Simulation summary

According to r2SCAN+rVV10, a Mo atom (in Cl2MoO2; bonded to 2 O and 2 Cl, and to 2 F of the surface) of reacted MoO2Cl2 (turned into Cl2FMoO2 (with F from the slab, on F and Sn)) on fluorinated rutile SnO2(110), with 4.7 terminal F and 4.7 bridging F per nm² (coverage 0.78 per nm²) (remark: other products may be lower) has a distance from Mo to its nearest bonded O neighbour of 1.65 Å, a max. Mo-O bond distance of 1.86 Å, a distance from Mo to its nearest bonded Cl neighbour of 2.29 Å, a max. Mo-Cl bond distance of 2.31 Å, a length of the shortest bond from molybdenum to surface fluorine of 1.90 Å and a maximum bond length r_max(Mo–F_surf) of 2.51 Å.